Calculated properties

Ta in Im-3m, stretched along [221], otherwise unconstrained; r²SCAN (remark: past the first instability in r2SCAN); d(Ta–Ta) (most elongated Ta–Ta bond, tensile strain ε = 22.5%): 3.482 angstrom; d(Ta–Ta) (most elongated Ta–Ta bond, tensile strain ε = 25%): 3.552 angstrom; d(Ta–Ta) (most elongated Ta–Ta bond, tensile strain ε = 27.5%): 3.625 angstrom; d(Ta–Ta) (most elongated Ta–Ta bond, tensile strain ε = 30%): 3.695 angstrom; d(Ta–Ta) (most elongated Ta–Ta bond, tensile strain ε = 32.5%): 3.765 angstrom; d(Ta–Ta) (most elongated Ta–Ta bond, tensile strain ε = 35%): 3.837 angstrom